Computed values

crystal & space group & system & functional & remark & CBM effective mass [m_0] & expt. \\
\hline
SrZnPF & P4/nmm & - & TPSS & - & 0.25 & - \\
ordered In0.25Sc0.625Al0.125N & P3m1 & - & DFT (PBE) & - & 0.32 & - \\
zirconium platinum sulfide (ZrPtS4) & P2/m & uniaxial [010] strain of +2%, laterally clamped & PBE+D3(BJ) & doubtful: the result may have an error that comes from the set-up or the analysis & 0.43 & - \\
BiSbSe3 & - & two-dimensional crystal & DFT (PBE) & - & 0.12 & - \\
ordered Mg0.25Cd0.5Hg0.25Se & Pmm2 & uniaxial [010] strain of +1.5% & DFT (PBE) & - & 0.06 & - \\
strontium aluminum titanium oxide (SrAl2TiO6) & P-3m1 & at the lattice parameters of SrAl2HfO6 & DFT (PBE) & doubtful & 4.45 & - \\
ordered W0.5Mo0.5SSe & Pm & -0.5% isotropic strain within the (001) plane & PBE+D3(BJ) & doubtful & 0.55 & - \\
LaPbAlTiO6 & P4/nmm & - & AM05 & - & 0.59 & - \\
magnesium zinc oxide (MgZn2O3) & P3m1 & +2.4% (0001) biaxial strain, out-of-plane dimension fixed & DFT (PBEsol) & - & 0.21 & - \\
8H-SiC & - & - & revPBE & - & 0.38 & SiC (α, wurtzite, P63mc): electron mass = 0.6 m_e \\
ordered Cd0.5Zn0.5SnO3 & R3 & - & DFT (PBEsol) & - & 0.18 & - \\
Sn3MgO4 & Amm2 & - & DFT (PBE) & - & 0.31 & - \\
Ga2AlP2As & Imm2 & - & PBEsol+D3(BJ) & doubtful & 0.34 & - \\
rock salt TlBr & Fm-3m & at the lattice parameters of TlI & DFT (PBE) & - & 0.40 & unstrained TlBr (Pm-3m): electron mass = 0.52 m_e (polaron mass, cyclotron resonance) \\
Y3ScO6 & R3 & -0.5% biaxial strain in the (10-10) plane & DFT (PBEsol) & - & 0.65 & - \\
WMoSe4 & - & sheet, +2.25% uniaxial strain along a shortest lattice vector & GFN1-xTB (tight binding) & - & 0.56 & - \\
BaPbZr2O6 & Amm2 & at 3 GPa & r2SCAN meta-GGA & - & 0.64 & - \\
scandium aluminum nitride (Sc2AlN3) & Immm & +3% (001) biaxial strain, out-of-plane dimension fixed & DFT-LDA & doubtful & 0.31 & - \\
Na3SbO4 & P-43n & - & PW91 & - & 0.43 & - \\
indium gallium aluminum phosphide (InGa3Al2P6) & P3m1 & - & PBE+D3 & - & 0.39 & - \\
ordered K0.5Li0.5NbO3 & R3 & - & DFT (PBE) & - & 1.09 & - \\
lanthanum lutetium aluminum oxide (LaLuAl2O6) & I-42m & - & r2SCAN+rVV10 & - & 0.69 & - \\
Cd4HgS5 & Imm2 & - & WC & - & 0.08 & - \\
rubidium copper titanium nitride (RbCuTiN2) & P-4m2 & - & DFT (PBEsol) & - & 0.42 & - \\
Cs3Bi2Br9 & P-3m1 & +4.5% uniaxial strain along [1-100] & PBE+D4 & - & 0.40 & - \\
Li2AsTaO6 & R3 & - & DFT (PBEsol) & - & 0.90 & - \\
lithium scandium selenide (LiScSe2) & Pna21 & at the lattice parameters of LiInSe2 & r2SCAN meta-GGA & - & 2.31 & - \\
PbZnSSe & R3m & - & DFT (PBE) & - & 0.29 & - \\
ordered Hf0.75Zr0.25O2 & Amm2 & uniaxial [100] strain of +1.6% & LDA (VWN) & - & 0.81 & - \\
ordered AlP0.5As0.5 & R3m & -3% (0001) biaxial strain, out-of-plane dimension fixed & DFT-LDA & - & 0.31 & - \\
ordered GeSn1.5Si0.5N4 & Pm & +1.5% isotropic strain within the (100) plane & DFT (PBE) & - & 0.17 & - \\
ZnSe2O5 & C2/c & - & DFT (PBEsol) & - & 0.79 & - \\